DFT results

We ran r2SCAN+rVV10 on Sc-doped polar orthorhombic HfO₂ (Pca2₁) with Sc on 6.25% of cation sites and charge-compensating vacancies on 1.56% of O sites ((111) layer biaxially strained by 0%, one Hf₃₀Sc₂O₆₃ quasirandom cell, no configurational averaging) and found that its mean Born effective charge of Sc is 3.90 e, its mean Born effective charge of Hf is 5.17 e and its mean Born effective charge of O is -2.59 e.